Computed values

A neutral vacancy on the magnesium sublattice (11-fold site) in Mg4Au2Sn (#166) (supercell size: 28 atoms, reference: pure elements) was studied in AM05 (remark: doubtful: it includes the strain energy of another functional's geometry), where its formation energy E_f equals 0.74 eV.
Neutral niobium on the antimony site in GeNb2SiSb2 (#115) (supercell size: 24 atoms, reference: pure elements) was studied in PBEsol, where its formation energy E_f equals 2.62 eV.
A neutral P vacancy (site 2 of 3) in Nb4AsP3 (Pc) (32-atom cell, from the pure elements) was studied in PBEsol, where its formation energy E_f equals 4.66 eV.
Within r²SCAN, a neutral vacancy on the carbon sublattice (next to 3 Mo and 1 Si) in MoSi2C3 (#186) (supercell size: 48 atoms, reference: pure elements) is found to have a formation energy E_f of 1.05 eV.
A neutral vacancy on the molybdenum sublattice (site 2 of 2) in Ta3Mo2 (#123) (Ta-rich environment, 40 atoms per supercell) was studied in r2SCAN+D3(BJ), where its formation energy E_f equals 3.14 eV.
A neutral Sc-on-Pt antisite (next to 2 Si) in Sc3Pt7Si4 (P-1) (28-atom cell, from the pure elements) was studied in HSE06 (remark: doubtful: it includes the strain energy of another functional's geometry), where its formation energy E_f equals 0.98 eV.
Neutral silver on the magnesium site (site 2 of 3) in Mg5LaAg4 (#123) (supercell size: 40 atoms, reference: pure elements) was studied in LDA (remark: doubtful: it includes the strain energy of another functional's geometry), where its formation energy E_f equals 0.30 eV.
Within PBEsol, a neutral vacancy on the gold sublattice (site 1 of 7) in Au14CuGe (#38) (supercell size: 32 atoms, reference: pure elements) is found to have a formation energy E_f of 0.62 eV.
Within HSE06, a neutral Mg vacancy in MgLaSi2 (I41/amd) (32-atom cell, from the pure elements) (remark: doubtful: it includes the strain energy of another functional's geometry) is found to have a formation energy E_f of 1.64 eV.
Within PBEsol, a neutral Mg-on-Ga antisite in Mg2Ga3AlO8 (R3m) (28-atom cell, from the pure elements) is found to have a formation energy E_f of 0.67 eV.
Within PBEsol, neutral interstitial oxygen in Hf8CN5 (#8) (supercell size: 28 atoms, reference: pure elements) is found to have a formation energy E_f of -5.03 eV.
Within MACE-MPA-0 (machine-learned potential), a neutral vacancy on the oxygen sublattice (site 2 of 3) in KTaO3 (#12) (supercell size: 30 atoms, reference: pure elements) is found to have a formation energy E_f of 6.60 eV.
Within PBEsol, neutral interstitial oxygen in MoAl2 (#63) (Al-rich environment, 36 atoms per supercell) is found to have a formation energy E_f of -1.07 eV.
A neutral native lanthanum interstitial in LaPd4Zn (#65) (supercell size: 36 atoms, reference: pure elements) was studied in HSE06 (remark: doubtful: it includes the strain energy of another functional's geometry), where its formation energy E_f equals 1.50 eV.
A neutral Zn-on-Ti antisite (site 1 of 2) in Ti4Pd5Zn (P4/mmm) (40-atom cell, from the pure elements) was studied in r2SCAN+SOC (remark: doubtful: it includes the strain energy of another functional's geometry), where its formation energy E_f equals -0.18 eV.
Within r2SCAN+SOC, neutral interstitial nitrogen in Ti3WMo2B4 (#38) (supercell size: 30 atoms, reference: pure elements) (remark: doubtful: it includes the strain energy of another functional's geometry) is found to have a formation energy E_f of -0.23 eV.
Within PBEsol, a neutral Ti-on-Sn antisite in TiPt6Sn (P4/mmm) (32-atom cell, from the pure elements) is found to have a formation energy E_f of -1.70 eV.
A neutral As vacancy (4-fold site) in KMg2Cd2As3 (R-3m) (32-atom cell, from the pure elements) was studied in AM05 (remark: doubtful: it includes the strain energy of another functional's geometry), where its formation energy E_f equals 2.07 eV.
Neutral niobium on the vanadium site in Ta4Nb3V (#123) (supercell size: 32 atoms, reference: pure elements) was studied in HSE06 (remark: doubtful: it includes the strain energy of another functional's geometry), where its formation energy E_f equals 0.00 eV.
Neutral arsenic on the boron site (next to 1 P) in B6P3AsSb2 (#8) (supercell size: 36 atoms, reference: pure elements) was studied in vdW-DF2 (remark: doubtful: it includes the strain energy of another functional's geometry), where its formation energy E_f equals 4.88 eV.
A neutral vacancy on the silicon sublattice in Y3Si2 (#127) (Y-rich environment, 30 atoms per supercell) was studied in HSE06 (remark: doubtful: it includes the strain energy of another functional's geometry), where its formation energy E_f equals 0.60 eV.
Neutral copper on the magnesium site in MgAu3Cu (#15) (supercell size: 30 atoms, reference: pure elements) was studied in r2SCAN+SOC (remark: doubtful: it includes the strain energy of another functional's geometry), where its formation energy E_f equals 1.27 eV.
Within r2SCAN+D3(BJ), a neutral vacancy on the oxygen sublattice (site 3 of 4) in Mg3Cd3Zn2O8 (#12) (supercell size: 32 atoms, reference: pure elements) is found to have a formation energy E_f of 4.28 eV.
Within optB88-vdW, a neutral vacancy on the gallium sublattice (site 1 of 3) in Ga3Al3P4As2 (#156) (supercell size: 48 atoms, reference: pure elements) (remark: doubtful: it includes the strain energy of another functional's geometry) is found to have a formation energy E_f of 3.95 eV.
A neutral O interstitial in TiCuAl5 (R3m) (28-atom cell, from the pure elements) was studied in r²SCAN, where its formation energy E_f equals -3.05 eV.
A neutral Pt vacancy (site 4 of 4) in NbPt9Zn2 (P4/mmm) (24-atom cell, from the pure elements) was studied in HSE06 (remark: doubtful: it includes the strain energy of another functional's geometry), where its formation energy E_f equals 2.01 eV.
A neutral vacancy on the zinc sublattice (next to 1 Se and 3 Te) in Zn5SSe2Te2 (#8) (supercell size: 30 atoms, reference: pure elements) was studied in SevenNet-0 (machine-learned potential), where its formation energy E_f equals 1.53 eV.
A neutral vacancy on the titanium sublattice (15-fold site) in Ti4Al3 (#65) (Al-rich environment, 28 atoms per supercell) was studied in PET-OMAD-S (machine-learned potential), where its formation energy E_f equals 2.56 eV.
Within HSE06, a neutral vacancy on the phosphorus sublattice (site 4 of 4) in HfZr3P4 (#156) (supercell size: 32 atoms, reference: pure elements) (remark: doubtful: it includes the strain energy of another functional's geometry) is found to have a formation energy E_f of 4.16 eV.
Within r2SCAN+rVV10, neutral chromium on the gallium site in V4Cr3Ga (#123) (supercell size: 32 atoms, reference: pure elements) is found to have a formation energy E_f of 0.77 eV.
A neutral native gallium interstitial in Ba2Ga7Sn (#115) (supercell size: 30 atoms, reference: pure elements) was studied in vdW-DF-cx (remark: doubtful: it includes the strain energy of another functional's geometry), where its formation energy E_f equals 2.22 eV.
Within PBEsol, neutral niobium on the tungsten site (site 2 of 3) in TaNb4W5 (#123) (supercell size: 40 atoms, reference: pure elements) is found to have a formation energy E_f of 0.16 eV.